First-principles data

Compound  Case  Method  Remark  Quadrupole coupling C_Q of ¹⁷O [MHz]  Field-gradient asymmetry η
InGaZnO4 in the amorphous state  O atom (bonded to 1 In, 1 Ga and 2 Zn; 3.17 Å from the defect) at interstitial H (charge -1; as a hydroxyl; nearest metals Ga at 2.6 Å, Zn at 2.6 Å, Zn at 2.8 Å, In at 2.9 Å and In at 3.1 Å)  DFT (r2SCAN)  such values missed their lab check; a learned potential made the glass; metals trap two of the electrons, and in HSE06 such forms are almost never as stable as charge +1  -2.46  0.42